Formula; Symmetry; System; Theory; Remark; net spin magnetisation per cell [Bohr magnetons]; Largest local spin magnetic moment μ_spin [Bohr magnetons]
SrLaFeSnO₆; No. 7; zinc incorporated on the iron sublattice, 1 out of 4; EV93; not the ground state; 14; 3.850